First-principles data

Q: What does PET-OMat-S (machine-learned potential) give for Ca2 Pd1 (#189)?
A: The C$_{44}$ is 22.95 GPa, the Poisson's ratio (Hill) is 0.323, the polycrystalline longitudinal sound velocity is 3.868 km s⁻¹, the isotropic aggregate V$_{S}$ is 1.979 km s⁻¹ and the θ$_{D}$ from elastic constants is 218.6 K.